HSE06 hybrid DFT gives AuSe2 [P21/m] a calculated E$_{gap}$ with SO coupling of 0.00 eV. r2SCAN+rVV10 gives LaMg$_{2}$Bi$_{2}$ [#63] a calculated E$_{gap}$ with SO coupling of 0.00 eV. r2SCAN meta-GGA gives SrLa8Ir5 [C2/m] a calculated E$_{gap}$ with SO coupling of 0.00 eV. HSE06 hybrid DFT predicts that Sr2IrP [Amm2] has a calculated E$_{gap}$ with SO coupling of 0.00 eV. r2SCAN meta-GGA predicts that HfNi4Al3 [P4/mmm] has a calculated E$_{gap}$ with SO coupling of 0.00 eV. r2SCAN+rVV10 gives Fr$_{2}$U$_{3}$S$_{6}$ [#12] a calculated E$_{gap}$ with SO coupling of 0.00 eV. r2SCAN meta-GGA predicts that NbWMo$_{2}$ [#123] has a calculated E$_{gap}$ with SO coupling of 0.00 eV. HSE06 hybrid DFT predicts that Sr$_{2}$Pd$_{3}$ZnSb$_{4}$ [#115] has a calculated E$_{gap}$ with SO coupling of 0.00 eV. r2SCAN meta-GGA predicts that Ti$_{6}$Sb$_{2}$P [#189] has a calculated E$_{gap}$ with SO coupling of 0.00 eV. r2SCAN meta-GGA predicts that Ba6IrPd2 [Pnnm] has a calculated E$_{gap}$ with SO coupling of 0.00 eV. HSE06 hybrid DFT gives BaCaNb$_{4}$O$_{12}$ [#123] a calculated E$_{gap}$ with SO coupling of 2.75 eV. r2SCAN meta-GGA gives YScIr [#12] a calculated E$_{gap}$ with SO coupling of 0.00 eV. r2SCAN meta-GGA gives HfNbMo$_{2}$ [#225] a calculated E$_{gap}$ with SO coupling of 0.00 eV. r2SCAN+rVV10 predicts that MgHf$_{4}$Te$_{8}$ [#166] has a calculated E$_{gap}$ with SO coupling of 0.00 eV. r2SCAN meta-GGA predicts that Mg3Pt12Al [P4/mmm] has a calculated E$_{gap}$ with SO coupling of 0.00 eV. HSE06 hybrid DFT predicts that LaAuS [#166] has a calculated E$_{gap}$ with SO coupling of 0.00 eV.